DFT results

DFT (r2SCAN) predicts that germanium-site gallium (site 2 of 3) in monoclinic Ti3Nb3Ge4 in C2 (site fraction 1/12) has a substitutional energy of 0.28 eV. DFT (r2SCAN) gives Te substituting for As in chalcopyrite ZnSiAs2 in I-42d (25% Te) a lattice constant c of 11.60 Å, an average distance from the dopant site to its 4 nearest neighbors of 2.655 Å and a relative change in mean atomic volume of 6.959 %. HLE17 predicts that Pb substituting for Ag in Pt3Ag in I4/mmm (20% Pb) has a density of states N(E) averaged over approximately EF ± 0.4 eV of 0.999 states/eV per atom. DFT (PBEsol) gives orthorhombic Be2Cu4SiGeSe8 in Imm2 an enthalpy of formation of -0.33 eV per atom. optB88-vdW gives a neutral arsenic vacancy (next to 2 Al, 1 Ga and 1 In) in orthorhombic In3Ga2Al3As8 in P222 (32-atom host supercell) (remark: doubtful) a total magnetic moment per cell of 0.261 μB and a maximum atom-resolved spin moment of 0.053 μB. optB88-vdW predicts that tetragonal Ba2Au5Ga in I4mm (remark: doubtful: it includes the strain energy of another functional's geometry) has an enthalpy of formation of -0.60 eV per atom. vdW-DF gives a neutral C interstitial in LaAg4Zn8 in C2/m (26-atom cell) a density of states N(E) averaged over approximately EF ± 0.4 eV of 0.402 states/eV per atom. hybrid DFT (HSE06) gives tetragonal SrCaNb2O6(1 0 0) in I-42m (8.4 Å thick film) a work function φ of 2.58 eV.